{"compound": "C49 TiSi2(001)", "space_group": "Cmcm", "system": "8.9 Å film", "method": "PBE", "near-Fermi-level density of states (DOS, window half-width ≈ 0.2 eV) [states/eV per atom]": 0.368}
{"compound": "TiNbRu2(110)", "space_group": "P4/mmm", "system": "8.6 Å film", "method": "revPBE", "remark": "doubtful", "near-Fermi-level density of states (DOS, window half-width ≈ 0.2 eV) [states/eV per atom]": 0.771}
{"compound": "hexagonal Ag2O(11-20)", "space_group": "P-3m1", "system": "7.7 Å film", "method": "LDA", "near-Fermi-level density of states (DOS, window half-width ≈ 0.2 eV) [states/eV per atom]": 0.834}
{"compound": "NiAl2(001)", "space_group": "Immm", "system": "12.0 Å film", "method": "LDA", "near-Fermi-level density of states (DOS, window half-width ≈ 0.2 eV) [states/eV per atom]": 0.514}
{"compound": "MnP-type MoAs", "method": "PW91", "near-Fermi-level density of states (DOS, window half-width ≈ 0.2 eV) [states/eV per atom]": 0.581}
{"compound": "monoclinic CuF2", "space_group": "P21/c", "method": "PBE", "near-Fermi-level density of states (DOS, window half-width ≈ 0.2 eV) [states/eV per atom]": 0.831}
{"compound": "PtAs2(11-20)", "space_group": "P-3m1", "system": "7.2 Å film", "method": "PBE", "near-Fermi-level density of states (DOS, window half-width ≈ 0.2 eV) [states/eV per atom]": 0.537}
{"compound": "Ti", "system": "(10-10)-oriented film, about 14 Å thick, with Nb for the outermost Ti", "method": "PBE", "near-Fermi-level density of states (DOS, window half-width ≈ 0.2 eV) [states/eV per atom]": 1.244, "spin polarization near E_F [%]": 5.97, "largest single-site spin moment (m_max) [μB]": 0.111}
{"compound": "ordered InP0.5As0.5(11-20)", "space_group": "R-3m", "system": "3.9 Å film", "method": "LDA", "near-Fermi-level density of states (DOS, window half-width ≈ 0.2 eV) [states/eV per atom]": 0.266}
{"compound": "rocksalt TiN(110)", "system": "8.9 Å film", "method": "revPBE", "near-Fermi-level density of states (DOS, window half-width ≈ 0.2 eV) [states/eV per atom]": 0.394}
{"compound": "HfW(100)", "space_group": "Cmmm", "system": "11.7 Å film", "method": "PBE", "near-Fermi-level density of states (DOS, window half-width ≈ 0.2 eV) [states/eV per atom]": 1.228}
{"compound": "CuSn4(110)", "space_group": "Ccce", "system": "8.3 Å film", "method": "revPBE", "remark": "doubtful", "near-Fermi-level density of states (DOS, window half-width ≈ 0.2 eV) [states/eV per atom]": 0.397}
{"compound": "NbCrN", "space_group": "P4/nmm", "system": "(100) surface, 4.5 Å film", "method": "RPBE", "remark": "doubtful", "near-Fermi-level density of states (DOS, window half-width ≈ 0.2 eV) [states/eV per atom]": 0.867}
{"compound": "ordered Hf0.5Zr0.5N(010)", "space_group": "C2/m", "system": "7.9 Å film", "method": "r2SCAN", "near-Fermi-level density of states (DOS, window half-width ≈ 0.2 eV) [states/eV per atom]": 0.548}
{"compound": "VO2(R)", "system": "(100) surface, 11.4 Å film", "method": "BLYP", "remark": "doubtful", "near-Fermi-level density of states (DOS, window half-width ≈ 0.2 eV) [states/eV per atom]": 0.708}
{"compound": "FeSb2", "space_group": "Pnnm", "method": "LDA", "remark": "doubtful", "near-Fermi-level density of states (DOS, window half-width ≈ 0.2 eV) [states/eV per atom]": 0.509}
{"compound": "CaBi2", "space_group": "Cmcm", "method": "PBEsol", "remark": "doubtful", "near-Fermi-level density of states (DOS, window half-width ≈ 0.2 eV) [states/eV per atom]": 0.397}
{"compound": "L11 NiCu(11-20)", "system": "7.4 Å film", "method": "PBE", "near-Fermi-level density of states (DOS, window half-width ≈ 0.2 eV) [states/eV per atom]": 1.210}
{"compound": "ordered HfS0.5SeTe0.5", "space_group": "Cm", "system": "2D sheet, 2 layers", "method": "rev-vdW-DF2", "remark": "doubtful: differences from other cells or methods may come from unequal k-meshes, smearings or other settings", "near-Fermi-level density of states (DOS, window half-width ≈ 0.2 eV) [states/eV per atom]": 0.098}
{"compound": "TaN", "system": "(10-10) film, about 8 Å thick, with Mo for the outermost Ta", "method": "PBE", "near-Fermi-level density of states (DOS, window half-width ≈ 0.2 eV) [states/eV per atom]": 0.653, "spin polarization near E_F [%]": -6.11, "largest single-site spin moment (m_max) [μB]": 0.332}
{"compound": "NbWTi2O8(001)", "space_group": "Immm", "system": "6.8 Å film", "method": "r2SCAN", "near-Fermi-level density of states (DOS, window half-width ≈ 0.2 eV) [states/eV per atom]": 0.931}
{"compound": "FeB-type YPt(010)", "system": "9.0 Å film", "method": "r2SCAN", "near-Fermi-level density of states (DOS, window half-width ≈ 0.2 eV) [states/eV per atom]": 0.564}
{"compound": "Ti2CN(11-20)", "space_group": "R-3m", "system": "8.9 Å film", "method": "PBEsol", "near-Fermi-level density of states (DOS, window half-width ≈ 0.2 eV) [states/eV per atom]": 0.421}
{"compound": "PtAu(10-10)", "space_group": "R-3m", "system": "5.7 Å film", "method": "PBE", "near-Fermi-level density of states (DOS, window half-width ≈ 0.2 eV) [states/eV per atom]": 1.000}